DFT results

Within HSE06, Zn_Hf near the a-HfO2/a-InGa3Zn2O8 interface (1.0 Å into the amorphous HfO2 from interface 1, at a site bonded to 5 O) (remark: one site in one model; this method missed its lab check) is found to have an isotropic O-17 hyperfine coupling of the atom with the most spin (charge state +1) of -45.7 MHz.
Within HSE06, interstitial O near the interface of amorphous Al2O3 on amorphous InGaZnO4 (6.0 Å into the amorphous InGaZnO4 from interface 2, bonded to 2 O at charge +2, bonded to 1 Ga + 3 In + 1 Zn at charge -2) (remark: one site in one model; this method missed its lab check) is found to have an isotropic O-17 hyperfine coupling of the atom with the most spin (charge state +1) of -54.8 MHz.